| crystal | symmetry | functional | result |
|---|---|---|---|
| C2H10Co2F4N2O6P2 | #15 | r²SCAN+rVV10 | effective mass of holes at an angle of 19° to [101] 10 m_e |
| Ca2CoTaO6 | #11 | r²SCAN+U | volume 11.6 Å³ per atom |
| La2Sn3Bi3 | #47 | r²SCAN+rVV10 | hyperbolic bandwidth 0.00 eV; absorptive part ε_2 of the interband dielectric function averaged from 800 to 2500 nm 46 |
| Cu8ZnIn3 | #160 | r²SCAN | Re(ε) at 633 nm -17; optical dielectric constant (imaginary part, 633 nm) 20 |
| SrGd2O4 | #227 | r²SCAN | elastic tensor component C11 143 GPa; elastic tensor component C12 94.7 GPa; elastic tensor component C44 52.8 GPa |
| MgZnSi2As4 | #82 | r²SCAN | elastic tensor component C11 110 GPa; elastic tensor component C12 49.5 GPa; elastic tensor component C13 55.1 GPa; elastic tensor component C33 98.7 GPa; elastic tensor component C44 52.6 GPa; elastic tensor component C66 47.3 GPa |
| Ca4Cu3Zn2As5 | #194 | r²SCAN | distance between the nearest copper and arsenic atoms 2.40 Å; distance between the nearest zinc and arsenic atoms 2.52 Å; distance between the nearest calcium and arsenic atoms 3.01 Å |
| Y2Pt4P3 | #119 | r²SCAN | elastic shear modulus 36.5 GPa; Young's modulus 102 GPa; Poisson coefficient 0.39; mass per unit volume 11 g/cc; bulk modulus under hydrostatic loading 160 GPa; universal anisotropy factor A_U 1.6 |
| Ca2TiPt4Si3 | P-4m2 | r²SCAN | mean Bader atomic volume of calcium 12.8 Å3; mean Bader atomic volume of titanium 10.6 Å3; mean Bader atomic volume of platinum 24.8 Å3; mean Bader atomic volume of silicon 13.8 Å3 |
| NbFeRuZn | I-4m2 | r²SCAN | bare plasma frequency ω_pl 2.58 eV; √⟨v_F²⟩ 2.31 ×10⁵ m/s; resistivity–mean free path product (ρλ) 19.3 ×10⁻¹⁶ Ω m²; smallest principal plasma frequency 2.52 eV; plasma frequency along the direction where it is highest 2.70 eV; product of resistivity and electron mean free path along the most favourable axis 17.7 ×10⁻¹⁶ Ω m² |
| double perovskite Sr2MnTeO6 | #14 | r²SCAN+U | b-axis hole effective mass 0.64 m_e; effective mass of holes in the a direction 0.74 m_e |
| TlCrHfSe4 | P2/m | HSE06 | calculated lowest direct bandgap 1.19 eV; calculated band gap in the presence of spin-orbit coupling 1.05 eV |